With r²SCAN+rVV10, we obtain for the etch step (*O)3Si(OH) + HF(g) → (*O)3SiF + H2O(g) (HF replacing OH) on SiO2(101) (α-cristobalite) with a surface hydroxyl density of 4.9 nm⁻² in the form of single silanols (1.63 nm² cell) a q_Bader(Si, reacting atom) at the TS of 3.37 e, a q_Bader(O, reacting atom) at the TS of -1.43 e, a q_Bader(F, reacting atom) at the TS of -0.80 e and a q_Bader(H, reacting atom) at the TS of 0.69 e.
Calculations on the reaction [C5H7O2]* + WF6 → F* + [C5H7O2]WF5 at a full inhibitor layer of acetylacetone (enol) (bound by Hacac + NH2* → C5H7O2* + NH3; 3.4 per nm²) on amorphous Si3N4 with 4.3 NH2 and 4.3 NH per nm² (1.16 nm² cell) with r²SCAN+rVV10 (remark: an unconfirmed saddle; one patch of a glass that a learned potential made; the slab has a lower form) yield a q_Bader of the reacting Si atom at the transition state of 3.12 e, a q_Bader of the reacting O atom at the transition state of -1.21 e, a q_Bader of the reacting W atom at the transition state of 3.29 e and a q_Bader of the reacting F atom at the transition state of -0.69 e.